We ran ωB97M-V//r²SCAN+rVV10 on tricarbonyl(trimethylenemethane)ruthenium adsorbed on a full inhibitor layer of (dimethylamino)trimethylsilane (bound by SiMe3(NMe2) → SiC3H9* + C2H6N*; 0.8 per nm²) on bare amorphous HfO2 (1.19 nm² cell) (remark: not checked against measurements; one patch of a glass that a learned potential made) and found that its adsorption energy for molecular (undissociated) adsorption, negative if favourable is -1.04 eV. We ran transition-state theory on HSE06-D3(BJ)//r²SCAN+rVV10 on the reaction [C7H5O2]* + MoCl5 → Cl* + [C7H5O2]MoCl4 at a full inhibitor layer of benzoic acid (bound by PhCOOH + OH* → C7H5O2* + H2O; 3.4 per nm²) on OH-terminated amorphous SiO2 (4.1 OH nm⁻²) (1.45 nm² cell, gas at 10 Pa) (remark: not checked against measurements; one patch of a glass that a learned potential made; the slab has a lower form; with estimated vibrations) and found that its log10 of the net rate per site in s⁻¹ at 250 °C, ignoring competing reactions is -15.5, its log10 of the net rate per site in s⁻¹ at 400 °C, ignoring competing reactions is -12.2 and its log10 of the net rate per site in s⁻¹ at 550 °C, ignoring competing reactions is -10.0. When the reaction [C4H9S]* + Si2Cl6 → Cl* + [C4H9S]Si(SiCl3)Cl2 at a full inhibitor layer of butanethiol (bound by BuSH → C4H9S* + ½ H2; 6.1 per nm²), less one molecule per cell, on W(110) (clean surface) (1.48 nm² cell) is calculated with optB88-vdW//r²SCAN+rVV10 (remark: not checked against measurements; the reference layer relaxed to a lower form), the E(separated products) − E(separated reactants) is 0.72 eV. When HfCl4 adsorbed on a full inhibitor layer of FC6H4NH2 (bound by FC6H4NH2 → C6H5NF* + ½ H2; 5.4 per nm²), less one molecule per cell, on Cu(111) (clean surface) (1.48 nm² cell, gas at 10 Pa) is calculated with transition-state theory on optB88-vdW//r²SCAN+rVV10 (remark: not checked against measurements; with estimated vibrations), the log10 of the equilibrium fractional coverage by the intact molecule at 250 °C, ignoring reactions is -8.1. When the reaction [C5H4N]* + Mo(CO)6 → [C5H4N]Mo(CO)5* + CO at a full inhibitor layer of pyridine (bound by pyridine → C5H4N* + ½ H2; 4.5 per nm²), less one molecule per cell, on bare TiN(100) (1.78 nm² cell, gas at 10 Pa) is calculated with transition-state theory on r²SCAN+rVV10 (remark: not checked against measurements; from a constrained structure, not a true saddle; its electronic state is in doubt; with estimated vibrations), the log₁₀ of the Arrhenius prefactor for the surface reaction starting from the adsorbed state, in s⁻¹, at 250 °C is 10.6 and the log10[k(250 °C)/s⁻¹] for the adsorbed precursor state reacting is -27.7. We ran transition-state theory on r²SCAN+rVV10 on the reaction HfCl4 → HfCl3* + Cl* at a full inhibitor layer of trimethoxy(propyl)silane (bound by Si(nPr)(OMe)3 → SiC6H15O3* + ½ H2; 1.9 per nm²) on Ru(0001) (clean surface) (1.57 nm² cell, gas at 10 Pa) (remark: not checked against measurements; from a constrained structure, not a true saddle; the inhibitors move aside, over an unknown barrier; the top may be a constrained point on the way into the layer; with estimated vibrations) and found that its log10 of the reaction probability at 250 °C is -1.8.